Compound & Space group & System & Method & Remark & Result & experiment \\
\hline
MnPtF6 & R-3 & (10-10) surface, 4.5 Å film & HSE06 & not the ground state; doubtful: it includes the strain energy of another functional's geometry & surface formation energy 0.51 J/m2 & - \\
Ti₂Ir & I4/mmm & neutral Ti vacancy defect, 27-atom cell & r2SCAN & - & DOS within ~0.4 eV of EF 0.756 states/eV per atom & - \\
LaCoAl & Pbcm & Pd substituting for Co, 1 in 8 & r2SCAN & - & substitution energy -1.57 eV & - \\
Cd2Hg2ZnS5 & I-4m2 & (100) surface, 8.1 Å film & HSEsol & - & calculated smallest valence-to-conduction band gap at the same k-point 2.069 eV & - \\
Sc4SiAsS2 & P2/m & neutral Si vacancy, 32-atom cell, from the pure elements & PET-OMat-S (machine-learned potential) & - & E_f 1.57 eV & - \\
Ti₄Mo₃ (010) & Cm & 7.9 Å film & PBEsol & - & electron work function 3.62 eV & - \\
Pd7CuP2 & I4/mmm & - & PET-MAD-S 1.6 (machine-learned potential) & - & V/N 14.8 Å3/atom & - \\
Sc2TeSe & R3m & P substituting for Te, 1 in 7 & r2SCAN & - & substitution energy -0.23 eV & - \\
tetragonal SrTiO3 & I4/mcm & Cd substituting for Ti, 1 in 8 & HSE06 & doubtful: the cell isn't fully relaxed & substitution energy 12.15 eV & - \\
La2Ir4SbAs3 & P-4m2 & neutral Ir vacancy (site 2 of 3), 30-atom cell & r2SCAN & - & DOS within ~0.4 eV of EF 0.482 states/eV per atom & - \\
Cs₂Rb₂RhO₄ & Cm & - & M06-SX & - & net spin moment 0.33 μB per atom & - \\
PtCuAl & F-43m & - & r2SCAN & - & V/N 16.4 Å3/atom & - \\
B2 PtAl & Pm-3m & - & r2SCAN & - & cell parameter a 3.066 Å; density 12.80 g/cm3; nearest-neighbor distance averaged over all atoms 2.655 Å; average distance from Pt to its 8 nearest neighbors 2.655 Å & PtAl (P213): density = 12.8 g/cm³ (X-ray) \\
HfSn₂S₅Se & Cm & - & B1WC & - & calculated band gap 1.62 eV & - \\
WRh₃ & P6₃/mmc & Ir substituting for Rh, 1 in 18 & HSE06 & doubtful: the average over energy may be far from the value at the Fermi level itself, and can even change the other way & DOS within ~0.4 eV of EF 0.532 states/eV per atom & - \\
Sc₃Co₂Pd & P4/mmm & neutral Sc-on-Co antisite defect, 24-atom cell, from the pure elements & HSE06 & doubtful: it includes the strain energy of another functional's geometry & E_f 2.88 eV & - \\